Lu5Ni19B6 (P6/mmm) by r²SCAN -> partial DOS of Lu 5d states at EF per eV and Lu atom 0.31, partial DOS of Lu 4f states at EF per eV and Lu atom 0.003, partial DOS of Ni 3d states at EF per eV and Ni atom 0.46, partial DOS of B 2p states at EF per eV and B atom 0.28
ScMgNiGa (F-43m) by r²SCAN -> partial DOS of Sc 3d states at EF per eV and Sc atom 0.84, partial DOS of Ni 3d states at EF per eV and Ni atom 0.75, partial DOS of Ga 4s states at EF per eV and Ga atom 0.034, partial DOS of Ga 4p states at EF per eV and Ga atom 0.39
Hf1 Mn1 S4 Zn1 (Imma) by r²SCAN -> partial DOS of Zn 3d states at EF per eV and Zn atom 0.001, partial DOS of Mn 3d states at EF per eV and Mn atom 0.072, partial DOS of Hf 5d states at EF per eV and Hf atom 0.064, partial DOS of S 3p states at EF per eV and S atom 0.030
B1 Rh6 Sb2 (C2/m) by r²SCAN -> partial DOS of Rh 4d states at EF per eV and Rh atom 0.99, partial DOS of B 2p states at EF per eV and B atom 0.011, partial DOS of Sb 5s states at EF per eV and Sb atom 0.046, partial DOS of Sb 5p states at EF per eV and Sb atom 0.063